DFT results

Compound & Space group & Case & Functional & Remark & Top optical phonon [cm-1] \\
\hline
Hf3Se5Te & P3m1 & - & r2SCAN+D3(BJ) & without LO-TO splitting & 228 \\
Al2BAs3 & P3m1 & uniaxial strain ε = +1% along [0001] & PBEsol & without LO-TO splitting & 619 \\